Calculated properties

| compound | case | method | result |
|---|---|---|---|
| Ti<sub>2</sub>PSe<sub>2</sub> | two-dimensional (2D) nanosheet, parallel bilayer, Se-on-Se stacking | r2SCAN+D3(BJ) | N(E) within ~0.2 eV of E<sub>F</sub> 0.382 states/eV per atom; adhesion energy between the two layers 0.342 J/m^2 |
| Co2AsTe2 | sheet, two layers, turned 180°, Te over Te | DFT-LDA | N(E) within ~0.2 eV of E<sub>F</sub> 0.612 states/eV per atom; adhesion energy between the two layers 0.139 J/m^2 |
| Ta<sub>2</sub>CSeTe | two-dimensional (2D) nanosheet, bilayer, parallel stacking, Te over C | LDA (VWN) | N(E) within ~0.2 eV of E<sub>F</sub> 0.195 states/eV per atom |
| SnGeTe2 | sheet, two layers, turned 180°, Sn over Ge | GGA-PBEsol | N(E) within ~0.2 eV of E<sub>F</sub> 0.211 states/eV per atom |
| SnAsSe<sub>3</sub> | two-dimensional (2D) nanosheet, 2L, θ = 180°, Se atop Se | r2SCAN+D3(BJ) | N(E) within ~0.2 eV of E<sub>F</sub> 0.483 states/eV per atom; adhesion energy between the two layers 0.222 J/m^2 |
| tantalum(IV) selenide (TaSe<sub>2</sub>) | two-dimensional (2D) nanosheet, 2L, θ = 180°, Se atop Se | HSE06+D3(BJ) | N(E) within ~0.2 eV of E<sub>F</sub> 0.469 states/eV per atom |
| NbSeTe | two-dimensional (2D) nanosheet, bilayer, parallel stacking, Se over Nb | DFT-LDA | N(E) within ~0.2 eV of E<sub>F</sub> 1.026 states/eV per atom |
| Mn<sub>2</sub>Ga<sub>2</sub>Se<sub>5</sub> | two-dimensional (2D) nanosheet, 180°-twisted bilayer with Se directly above non-interfacial Se | DFT-LDA | N(E) within ~0.2 eV of E<sub>F</sub> 0.311 states/eV per atom; largest atomic spin magnetic moment 4.072 μ_B |